With r²SCAN, we obtain for the H-O interstitial pair in Co (Fm-3m) (108-site supercell, 2.52 Å apart, sharing 2 host neighbours, H beside 6 Co, O beside 6 Co) a μ(H) of 0.01 Bohr magnetons and a μ(O) of 0.18 Bohr magnetons.